Simulation summary

Compound  System  Theory  Remark  Result
4H-SiC (P63mc) with Te on 6.25% of the C sites (3.0×10²¹ cm⁻³)  periodic array of neutral dopants, site beside 4 Si (hexagonal), at the undoped r2SCAN lattice, site symmetry 3m  DFT-r2SCAN  not checked against measurements; another form is close in energy, and other methods may prefer it  lattice strain parallel to c on releasing the cell constraint 2.439 %; basal-plane strain upon cell relaxation 2.204 %; dopant lattice expansion coefficient β = (Δa/a)/N 7.55 Å³; calculated lattice-strain contribution to the doping-induced band gap change -0.008 eV
reaction RuH2(PF3)4(g) + Al(CH3)3(g) + 1/2 H2(g) → RuAl(s) + 4 PF3(g) + 3 CH4(g)  -  ωB97M-V with measured sublimation enthalpies and rev-vdW-DF2's formation energy of the solid  this method missed its lab check  reaction enthalpy ΔH at T = 298 K -0.99 eV